Computed values

A neutral H interstitial in 6R-CaSi2 (R-3m) (24-atom cell) was studied in r²SCAN (remark: doubtful), where its density of states within about 0.4 eV of the Fermi energy equals 0.225 states/eV per atom.
Within r2SCAN+rVV10, a neutral Zr vacancy (VZr) in Zr2Co6B (Fm-3m, cubic) (36-atom host supercell) is found to have a density of states within about 0.4 eV of the Fermi energy of 0.601 states/eV per atom, a spin polarisation in the vicinity of the Fermi level of -70.71 %, a net spin magnetic moment per cell of 15.12 μ_B and a largest single-site spin moment (m_max) of 0.960 μ_B.
Within r2SCAN+SOC, Pt4Pd5Ge4 (I4/m, tetragonal) is found to have a density of states within about 0.4 eV of the Fermi energy of 0.325 states/eV per atom.
Na substituting for Ca (NaCa) (next to 8 In, 3 Pt and 2 Sn) in Ca2Pt2In3Sn (Cm, monoclinic) (substituted fraction x = 1/8) was studied in r²SCAN, where its density of states within about 0.4 eV of the Fermi energy equals 0.349 states/eV per atom.
A neutral Ni-on-W antisite (NiW) in WCoNi2 (I-4m2, tetragonal) (32-atom host supercell) was studied in r2SCAN-L, where its density of states within about 0.4 eV of the Fermi energy equals 1.002 states/eV per atom.
Within HSE06, Al substituting for Ga (AlGa) in LaPdGa (P31m, trigonal) (substituted fraction x = 1/9) is found to have a density of states within about 0.4 eV of the Fermi energy of 0.505 states/eV per atom.
Zn substituting for Ga in Sc2RhGa3 (P63/mmc) (1 in 18) was studied in HSE06 (remark: doubtful: the average over energy may be far from the value at the Fermi level itself, and can even change the other way), where its density of states within about 0.4 eV of the Fermi energy equals 0.289 states/eV per atom.
Within PBEsol, O substituting for N (ON) (next to 3 Ca, 2 Hf and 1 Ta) in Ca2HfTaN4 (P2/m, monoclinic) (substituted fraction x = 1/16) is found to have a density of states within about 0.4 eV of the Fermi energy of 0.216 states/eV per atom.
Hf substituting for Ti (HfTi) in CuTi2Te4 (I4_1/amd, tetragonal) (substituted fraction x = 1/8) was studied in PBEsol, where its density of states within about 0.4 eV of the Fermi energy equals 0.630 states/eV per atom, its spin polarisation in the vicinity of the Fermi level equals 16.49 %, its net spin magnetic moment per cell equals 1.936 μ_B and its largest single-site spin moment (m_max) equals 0.301 μ_B.
Within r²SCAN, a neutral Zn-on-Zr antisite (ZnZr) in ScZrZn2 (P4/mmm, tetragonal) (32-atom host supercell) is found to have a density of states within about 0.4 eV of the Fermi energy of 0.695 states/eV per atom.
A neutral Ag-on-Cu antisite (AgCu) in AgCu2 (I4/mmm, tetragonal) (27-atom host supercell) was studied in r2SCAN+D4, where its density of states within about 0.4 eV of the Fermi energy equals 0.270 states/eV per atom.
Within SOGGA11, Sb substituting for Ge (SbGe) (8-fold site) in HfGe2 (C2/c, monoclinic) (substituted fraction x = 1/20) is found to have a density of states within about 0.4 eV of the Fermi energy of 0.327 states/eV per atom.
Within r2SCAN+D3(BJ)-ATM+SOC, Se substituting for N in Hf6N2O (P-31m) (1 in 6) is found to have a density of states within about 0.4 eV of the Fermi energy of 0.553 states/eV per atom.
Within HSEsol, a neutral Ga-on-Rh antisite (GaRh) in Mg2RhGa (P6_3/mmc, hexagonal) (32-atom host supercell) is found to have a density of states within about 0.4 eV of the Fermi energy of 0.360 states/eV per atom.
Within HSE06, Sn substituting for Mg (SnMg) in BaMg2Ag4 (I4/mmm, tetragonal) (substituted fraction x = 1/8) is found to have a density of states within about 0.4 eV of the Fermi energy of 0.341 states/eV per atom.
As substituting for Si (next to 2 C) in Si4C (I41/amd) (1 in 40) was studied in rVV10, where its density of states within about 0.4 eV of the Fermi energy equals 0.138 states/eV per atom.